{"compound": "Na3Dy(BO3)2", "space_group": "P212121", "method": "r²SCAN", "ΔH_f [eV atom⁻¹]": -2.7}
{"compound": "Al3K4Si3O12Cl", "space_group": "#218", "method": "r²SCAN, of the electrons alone, at long wavelengths", "refraction index": 1.484, "birefringence": 0.000}
{"compound": "AlBaF5", "space_group": "#19", "method": "r²SCAN", "ion-clamped dielectric constant": 2.21, "frequency of the lowest Γ-point optical mode [cm-1]": 42, "highest zone-centre phonon wavenumber with the longitudinal-optical (LO) correction [cm-1]": 734}
{"compound": "W3Mn3C", "space_group": "P4/mmm", "method": "r²SCAN", "D_calc [g/cm^3]": 13.40, "formation energy ΔE_cp relative to the most competing phases [meV per atom]": 202, "E_coh [eV atom⁻¹]": 5.74, "density of states at the Fermi energy [per eV per atom]": 0.60}
{"compound": "Pd2BaP2", "space_group": "#123", "system": "wavelength: 633, thickness: 10", "method": "PBEsol, for the best-conducting or the mean polarisation", "lowest plasmon energy for the most conductive or the average polarisation [eV]": 12.26}
{"compound": "PtLa2I2", "space_group": "#164", "method": "r²SCAN+rVV10", "D_calc [g/cm^3]": 6.84, "E_coh [eV atom⁻¹]": 4.99, "density of states at the Fermi energy [per eV per atom]": 0.217}
{"compound": "MoLa2O6", "space_group": "#142", "method": "r²SCAN, of the electrons alone, at long wavelengths", "refraction index": 2.052, "birefringence": 0.019}
{"compound": "PtSeI", "space_group": "P42/mmc", "method": "r²SCAN+rVV10, from the optical spectrum", "conduction-electron plasma energy [eV]": 4.36}
{"compound": "CuScSi", "space_group": "#139", "method": "r²SCAN", "maximum phonon frequency ω_max at the Gamma point (no NAC) [cm-1]": 349, "minimum optical vibrational frequency [cm-1]": 152, "root-mean-square vibrational frequency [cm-1]": 231}
{"compound": "CaV2O6", "space_group": "C2/m", "method": "r²SCAN+rVV10", "computed lowest direct bandgap [eV]": 3.16}
{"compound": "CuZrSi", "space_group": "#62", "method": "r²SCAN+rVV10", "hyperbolic bandwidth [eV]": 0.00, "chroma C*": 3, "perceptual lightness L*": 75, "a* (redness/greenness)": 0.00, "CIELAB b*": 3, "minimum plasma energy over polarizations [eV]": 2.74}
{"compound": "Zr4CN3", "space_group": "#221", "method": "linear response in PBEsol", "λ_e-ph": 0.54}
{"compound": "SnK2Cl6", "space_group": "#148", "experiment": "SnK2Cl6 (Fm-3m): formation enthalpy = -1518 kJ/mol (single crystal, 298 K)", "method": "r²SCAN+rVV10", "ΔH_f [eV atom⁻¹]": -1.8}
{"compound": "AuIrSc2", "space_group": "#225", "method": "r²SCAN", "total solar absorptance of a smooth, flat surface [%]": 39, "quasi-static Q_LSPR (−ε_1/ε_2) at 633 nm": 0.53, "R(633 nm) [%]": 55, "visible light transmittance of a film 10 nm thick [%]": 50, "absolute reflectance anisotropy between polarizations at 633 nm [points]": 0, "ratio of the second-largest to the largest principal plasma energy": 1}
{"compound": "TiS2C2N2Cl2", "space_group": "#14", "method": "r²SCAN, of the electrons alone", "birefringence": 0.751, "refraction index": 2.303}
{"compound": "rhombohedral ZrPbO3", "space_group": "#161", "method": "r²SCAN, for one domain at 0 K", "absolute value of the piezoelectric charge constant d_33 along the c axis [pC/N]": 26.1}